{"formula": "alpha-Al₂O₃", "sg": "R-3c, #167", "case": "Cl on the O site, charge +1, C2 symmetry, atom: the defect's Cl, with 4 Al and 2 O as neighbours", "xc": "PBEsol at r2SCAN's lattice", "highest local vibrational mode (LVM) frequency with only this atom allowed to move [cm-1]": 477}
{"formula": "zinc blende SiGe", "case": "P-B pair (P_{Si}–B_{Ge}), an ordered alloy, charge 0, C3v symmetry, atom: the defect's P, with 1 B and 3 Ge as neighbours", "xc": "r²SCAN", "highest local vibrational mode (LVM) frequency with only this atom allowed to move [cm-1]": 315, "second-highest vibrational wavenumber from the single-atom partial Hessian (all other atoms frozen) [cm-1]": 314, "ν̃_E (softest axis, all other atoms fixed) [cm-1]": 303}
{"formula": "4H-SiC", "case": "defect pair of vanadium on the Si site and F on the C site, 4H polytype, charge +3, Cs symmetry, atom: the defect's F, with 3 Si as neighbours", "xc": "r²SCAN", "highest local vibrational mode (LVM) frequency with only this atom allowed to move [cm-1]": 309, "second-highest vibrational wavenumber from the single-atom partial Hessian (all other atoms frozen) [cm-1]": 231, "ν̃_E (softest axis, all other atoms fixed) [cm-1]": 203}
{"formula": "polar orthorhombic HfO₂", "sg": "Pca2₁, #29", "case": "Sc-C pair (Sc_{Hf}–C_{O}), charge +3, at a 3-fold site of O, C1 symmetry, atom: the defect's C, with 2 O, 1 Hf and 1 Sc as neighbours", "xc": "r²SCAN", "highest local vibrational mode (LVM) frequency with only this atom allowed to move [cm-1]": 1095, "second-highest vibrational wavenumber from the single-atom partial Hessian (all other atoms frozen) [cm-1]": 958, "ν̃_E (softest axis, all other atoms fixed) [cm-1]": 561}
{"formula": "CuAu-type InGaAs₂", "case": "vacancy-S pair (V_{In}–S_{As}), In and Ga in alternate (001) planes (the real alloy is mostly random), charge -2, Cs symmetry, atom: the defect's S, with 2 Ga and 1 In as neighbours", "xc": "r²SCAN", "highest local vibrational mode (LVM) frequency with only this atom allowed to move [cm-1]": 256, "second-highest vibrational wavenumber from the single-atom partial Hessian (all other atoms frozen) [cm-1]": 242, "ν̃_E (softest axis, all other atoms fixed) [cm-1]": 175}
{"formula": "zinc blende InP", "case": "H-H pair (Hᵢ–Hᵢ), charge 0, D2d symmetry, atom: the other of the defect's two H, with 1 H as neighbours", "xc": "r²SCAN", "highest local vibrational mode (LVM) frequency with only this atom allowed to move [cm-1]": 2969, "second-highest vibrational wavenumber from the single-atom partial Hessian (all other atoms frozen) [cm-1]": 655, "ν̃_E (softest axis, all other atoms fixed) [cm-1]": 269}
{"formula": "periclase (MgO)", "case": "N-N pair (N_{O}–N_{O}), charge +2, D2h symmetry, atom: one of the defect's two N, with 1 N and 4 Mg as neighbours", "xc": "r²SCAN", "highest local vibrational mode (LVM) frequency with only this atom allowed to move [cm-1]": 939, "second-highest vibrational wavenumber from the single-atom partial Hessian (all other atoms frozen) [cm-1]": 606, "ν̃_E (softest axis, all other atoms fixed) [cm-1]": 386}
{"formula": "monoclinic ZrO2", "sg": "P21/c", "case": "Mg on Zr's site next to N on O's site, charge +3, at a 3-fold site of O, C1 symmetry, atom: the defect's N, with 2 O and 2 Zr as neighbours", "xc": "r²SCAN", "highest local vibrational mode (LVM) frequency with only this atom allowed to move [cm-1]": 1016, "second-highest vibrational wavenumber from the single-atom partial Hessian (all other atoms frozen) [cm-1]": 969, "ν̃_E (softest axis, all other atoms fixed) [cm-1]": 336}